First-principles data

Hexafluoroacetylacetone (enol) adsorbed on a-Si3N4 with 4.3 NH2/nm² and 4.3 NH/nm² (1.16 nm² of surface per supercell) was studied in r2SCAN+rVV10 (remark: one patch of a glass that a learned potential made; the slab has a lower form), where its shortest oxygen–hydrogen distance, from the molecule to the surface equals 2.14 Å and its net Bader charge of the adsorbed molecule equals -0.13 e.

MoO2Br2 adsorbed on a full inhibitor layer of bis(dimethylamino)dimethylsilane (bound by SiMe2(NMe2)2 + H* → SiC4H12N* + C2H7N; 1.8 per nm²), less one molecule per cell, on amorphous Al2O3 with 7.2 OH per nm² (1.11 nm² cell) was studied in r2SCAN+rVV10 (remark: one patch of a glass that a learned potential made; the slab has a lower form), where its shortest oxygen–hydrogen distance, from the molecule to the surface equals 2.14 Å, its shortest oxygen–aluminum distance, from the molecule to the surface equals 2.33 Å, its shortest molybdenum–oxygen distance, from the molecule to the surface equals 2.07 Å, its z(Mo, precursor) − z(top heavy atom, undisturbed layer) equals -2.0 Å and its net Bader charge of the adsorbed molecule equals -0.21 e.

Within r2SCAN+rVV10, isopropanol adsorbed on model SiOCH: methylated a-SiO2, 2.8 Si-CH3 nm⁻², 1.4 OH nm⁻² (1.45 nm² of surface per supercell) (remark: one patch of a glass that a learned potential made; the slab may have a lower form) is found to have a shortest oxygen–hydrogen distance, from the molecule to the surface of 1.70 Å, a shortest hydrogen–oxygen distance, from the molecule to the surface of 2.22 Å and a net Bader charge of the adsorbed molecule of 0.03 e.